{"compound": "indium monophosphide", "system": "C_P-V_P complex, net charge 0 e", "method": "r2SCAN", "Bader charge on a single In atom at 1.6 Å from the defect centre [e]": 0.82, "Bader charge on a single In atom at 3.0 Å from the defect centre [e]": 0.90, "net Bader charge of one indium atom located 3.1 Å from the center of the defect, for the lower-valued of 2 kinds of site there [e]": 0.56, "net Bader charge of one indium atom located 3.1 Å from the center of the defect, for the higher-valued of 2 kinds of site there [e]": 0.90, "Bader charge on a single P atom at 3.4 Å from the defect centre [e]": -0.82, "Bader charge on a single In atom at 3.5 Å from the defect centre [e]": 0.72}
{"compound": "vanadium(III) nitride", "space_group": "P-6m2, no. 187", "system": "added In atom, kick-out configuration on an V site", "method": "r2SCAN", "remark": "a structure wasn't relaxed in its final electronic state", "In Bader charge [e]": 1.40, "local magnetic moment on In [μB]": 0.02, "relaxation volume [Å^3]": 27.1, "minimum In-N distance [Å]": 2.17, "minimum In-V distance [Å]": 2.50}
{"compound": "hydroxylated wurtzite ZnO(0001) (5.6 bridging OH/nm²)", "system": "In atom (in C4H12InN2; bonded to 2 N, and to 2 O of the surface) of the adsorbed product of the step O-H* + In(NMe2)3 → O-In(NMe2)2* + HNMe2, coverage = 0.92/nm2", "method": "r²SCAN on r²SCAN+rVV10 geometries", "remark": "the slab has an unscreened polarization field; the product may have lower forms", "ground-state QTAIM charge of In [e]": 1.71, "final-state Bader charge of In, including the core-hole charge [e]": 2.10, "increase in the adsorbate's Bader electron population with the core hole (an overestimate of the charge transfer)": 0.32}
{"compound": "c-diindium trioxide", "system": "Zr_In-O_i complex, charge -1, on the In site with 6 O at 2.13 to 2.23 Å, atom: In with 7 O at 2.14 to 2.58 Å, 2.1 Å from the defect", "method": "r2SCAN", "In Bader charge q (ground state) [e]": 1.96, "Bader charge difference Δq of In (defective minus pristine crystal) [e]": 0.03}
{"compound": "gold dialuminide", "space_group": "Fm-3m, no. 225", "system": "In_Al center", "method": "r2SCAN", "In Bader charge [e]": 0.50, "local magnetic moment on In [μB]": 0, "relaxation volume [Å^3]": 7.8, "minimum In-Au distance [Å]": 2.71, "minimum In-Al distance [Å]": 3.04}
{"compound": "In substituted at the Mo position in non-crystalline Mo2C", "system": "average over sites", "method": "r2SCAN", "remark": "a learned potential made the glass", "q_Bader(In) [e]": 0.21, "V_Bader(In) [Å^3]": 15.9, "magnetic moment of In [μB]": 0, "dNN of In [Å]": 2.42}